{"compound": "Cs₃AgTe", "space_group": "P6₃/m", "system": "ε = -1.5% along [0001], all other strain components zero", "method": "DFT-PBEsol", "remark": "doubtful", "density of states within about 0.2 eV of the Fermi energy [states/eV per atom]": 0.365}